## Mg2PdO4 (space group Imma)
r2SCAN results
formation energy: -1.94 eV/atom

## Eu3InO (space group Pm-3m)
r2SCAN results
volume: 25.6 Å³/atom

## Mn2OCl2 (space group I-4m2)
r2SCAN+U+rVV10 results
largest atomic moment: 4.01 μB
magnetisation: 0.00 T
lead of parallel spins over the best other order: -126 meV per magnetic atom

## MgSnN2 (magnesium tin nitride) (space group R-3m)
r2SCAN results
density: 6.34 g/cm³
cohesive energy: 4.07 eV/atom

## W4MnFeB4 (space group P4/m)
r2SCAN results
volume: 10.6 Å³/atom

## ZrCo4Cu (space group F-43m)
r2SCAN results
net magnetic moment: 0.94 μB/atom

## RhTaO4 (space group Imma)
r2SCAN results
density: 8.78 g/cm³
cohesive energy: 6.28 eV/atom

## Cu8(AsPO7)(P2O7)3 (space group P1)
r2SCAN results
mass that the first step gives off as O2: 0.4 %

## K3Na2Se4I (space group P6_3/mmc)
derived from HSE06 under pressure (with r2SCAN+rVV10's cells and pressures) results
size of the slope of the HSE06 band gap with the logarithm of the volume: 0.02 eV

## rhombohedral KNbO3 (space group R3m)
r2SCAN results
density: 4.59 g/cm³
cohesive energy: 5.94 eV/atom
experimental value: KNbO3 (perovskite type): density = 4.62 g/cm³ (X-ray cell volume)

## HfFe2Be (space group I4/mmm)
r2SCAN results
volume: 13.0 Å³/atom

## Na4LiIBr4 (space group Cmc21)
PBE results
bulk modulus: 17 GPa

## BaAu2Se2 (space group C2/m)
r2SCAN+rVV10 results
computed gap's slope with the logarithm of the volume: 2.99 eV
gap's slope with pressure: -59.9 meV per GPa
computed least direct gap's slope with the logarithm of the volume: 2.99 eV

## Pd6BePb (space group P4/mmm)
r2SCAN results
formation energy: -0.22 eV/atom

## La4Fe2As3O4 (space group I4/mmm)
r2SCAN results
computed band gap: 0.00 eV

## YCoAl2 (space group Cmcm)
r2SCAN results
density: 4.75 g/cm³
energy above competing phases: 14 meV/atom
cohesive energy: 4.50 eV/atom
states at Fermi level: 0.73 per eV per atom